Computed values

When a 2D form of CuO is calculated with PBEsol, the N(E) within ~0.2 eV of E$_F$ is 0.431 states/eV per atom.
We ran r2SCAN on SiC (space group P$\bar{6}$m2, No. 187) and found that its N(E) within ~0.2 eV of E$_F$ is 0.266 states/eV per atom and its mean Fermi speed is 11.49 10⁵ m/s.
We ran PBEsol on PtPbCSn (space group P3m1, No. 156) and found that its N(E) within ~0.2 eV of E$_F$ is 0.454 states/eV per atom.
We ran PBEsol on TiPtSi2 (space group Pmn21) (+0.75% biaxial strain in the (001) plane) and found that its N(E) within ~0.2 eV of E$_F$ is 0.440 states/eV per atom.
When fluorite-type ZrH$_2$ is calculated with r2SCAN, the N(E) within ~0.2 eV of E$_F$ is 0.438 states/eV per atom and the mean Fermi speed is 2.693 10⁵ m/s.
We ran RPBE on Cs$_2$AuAsBr$_6$ (space group Fm$\bar{3}$m, No. 225) (on the lattice of Cs2AuAsCl6) and found that its N(E) within ~0.2 eV of E$_F$ is 0.112 states/eV per atom.
When ZnSiN$_2$ (space group P$\bar{6}$m2, No. 187) is calculated with PBE, the N(E) within ~0.2 eV of E$_F$ is 0.406 states/eV per atom and the mean Fermi speed is 3.427 10⁵ m/s.
When NbP (space group Fm$\bar{3}$m, No. 225) is calculated with PBEsol, the N(E) within ~0.2 eV of E$_F$ is 0.708 states/eV per atom and the mean Fermi speed is 6.988 10⁵ m/s.
We ran PBE+D3(BJ) on PtSSe (space group C2/m, No. 12) (-1.6% biaxial strain in the (001) plane) (remark: doubtful) and found that its N(E) within ~0.2 eV of E$_F$ is 0.156 states/eV per atom.
We ran r2SCAN on fluorite-type Al$_2$Cu (at 20 GPa) and found that its N(E) within ~0.2 eV of E$_F$ is 0.250 states/eV per atom and its mean Fermi speed is 12.03 10⁵ m/s.
We ran rSCAN on ZrNbPt2 (space group Amm2) and found that its N(E) within ~0.2 eV of E$_F$ is 0.542 states/eV per atom and its mean Fermi speed is 3.964 10⁵ m/s.
We ran optB88-vdW on SnSSe (space group P6$_3$mc, No. 186) (on the lattice of ReSSe) and found that its N(E) within ~0.2 eV of E$_F$ is 0.639 states/eV per atom.
When Bi2RuFeO6 (space group R3) (-1.5% biaxial strain in the (0001) plane) is calculated with PBE, the N(E) within ~0.2 eV of E$_F$ is 0.711 states/eV per atom, the maximum spin magnetic moment on a single atom is 3.677 Bohr magnetons, the ΔE vs. the undeformed cell is 3.977 meV/atom and the mean in-plane stress (negative in compression) is -3.253 GPa.
We ran r2SCAN on AlCo (space group Pm$\bar{3}$m, No. 221) (on the lattice of TiCo) and found that its N(E) within ~0.2 eV of E$_F$ is 0.567 states/eV per atom, its mean Fermi speed is 4.198 10⁵ m/s, its spin polarisation near the Fermi level is 28.57 %, its arithmetic mean of the Voigt and Reuss shear moduli is 55.47 GPa, its Hill Young's modulus E$_H$ is 128.2 GPa and its single-crystal elastic constant C11 is 96.11 GPa. In experiments on unstrained AlCo (B2, Pm-3m), the Young's modulus is 294 GPa.
When B1 TaC (at 3 GPa) is calculated with PBEsol, the N(E) within ~0.2 eV of E$_F$ is 0.310 states/eV per atom, the mean Fermi speed is 9.664 10⁵ m/s, the Hill Young's modulus E$_H$ is 580.0 GPa, the single-crystal elastic constant C11 is 809.9 GPa, the single-crystal elastic constant C12 is 133.0 GPa and the single-crystal elastic constant C44 is 184.3 GPa. When TaC (B1, Fm-3m) at ambient pressure is measured, the C11 is 550 GPa (single crystal, neutron data), the C12 is 150 GPa (single crystal, neutron data) and the C44 is 153 GPa (single crystal, ultrasonics). When TaC (Fm-3m) at ambient pressure is measured, the Young's modulus is 579 GPa.
When AgAl (space group P6$_3$/mmc, No. 194) (on the lattice of CoAl) is calculated with PBEsol, the N(E) within ~0.2 eV of E$_F$ is 0.259 states/eV per atom, the intraband plasma frequency ω$_p$ (isotropic average) is 6.922 eV, the Drude plasma frequency for light polarized in the basal plane is 6.746 eV, the ħω_p,c is 7.261 eV, the ⟨ρλ⟩ (orientational average) is 9.670 10⁻¹⁶ Ω m² and the ρ$_{0λ}$ within the basal plane is 10.04 10⁻¹⁶ Ω m².